Compound; System; Theory; Shortest chlorine–titanium distance, from the molecule to the surface [Å]; Shortest oxygen–titanium distance, from the molecule to the surface [Å]; Height of the precursor Mo atom above the topmost heavy atom of the undisturbed layer [Å]; net Bader charge of the adsorbed molecule [e]
bare (100) face of TiN; "MoOCl4 adsorbed on a full inhibitor layer of ethanol (bound by EtOH → C2H5O* + ½ H2; 6.7 per nm²), less one molecule per cell,, surface cell area 1.78 nm²"; r2SCAN+rVV10; 2.39; 1.74; -1.2; -1.43